[r²SCAN] NbAl3 (I4/mmm), migration of the phosphorus interstitial, transition state (highest barrier) for (001) in-plane diffusion, P surrounded by 5 Al and 2 Nb, host Al off its lattice positions: minimum P-Al distance = 2.16 Å, minimum P-Nb distance = 2.31 Å, distance from P to the nearest ideal Al lattice site (vacant) = 0.80 Å, jump length of P = 2.17 Å